DFT results

Compound & Space group & Functional & Result \\
\hline
Rh2Pt4Cu3 & C2/m & DFT (r2SCAN) & Fermi-level DOS including spin-orbit effects 1.11 per eV per atom; E_coh (SOC) 4.80 eV per atom \\
V2MoTe2Se4 & P3m1 & r2SCAN+rVV10 & Fermi-level DOS including spin-orbit effects 0.22 per eV per atom \\
YPtAgAu & F-43m & DFT (r2SCAN) & Fermi-level DOS including spin-orbit effects 0.35 per eV per atom \\
BiMnO4 & Cmmm & r2SCAN+U & Fermi-level DOS including spin-orbit effects 0.10 per eV per atom \\
BaLaAuSi3 & Fmmm & DFT (r2SCAN) & Fermi-level DOS including spin-orbit effects 0.54 per eV per atom \\
BaMgAu4In2 & R-3m & DFT (r2SCAN) & Fermi-level DOS including spin-orbit effects 0.45 per eV per atom \\
Ba6Pd3Au & P2_1/m & DFT (r2SCAN) & Fermi-level DOS including spin-orbit effects 0.64 per eV per atom \\
SrPtAuIn2 & P4/nmm & DFT (r2SCAN) & Fermi-level DOS including spin-orbit effects 0.47 per eV per atom \\
VW3Cr2B4 & Amm2 & DFT (r2SCAN) & Fermi-level DOS including spin-orbit effects 0.45 per eV per atom; E_coh (SOC) 6.38 eV per atom \\
CoNi6Pt5 & Immm & DFT (r2SCAN) & Fermi-level DOS including spin-orbit effects 1.20 per eV per atom; E_coh (SOC) 4.91 eV per atom \\
Ta2CrFe3 & R-3m & DFT (r2SCAN) & Fermi-level DOS including spin-orbit effects 0.75 per eV per atom; E_coh (SOC) 5.43 eV per atom \\
NpBPO & Pmc2_1 & DFT (r2SCAN) & Fermi-level DOS including spin-orbit effects 0.11 per eV per atom \\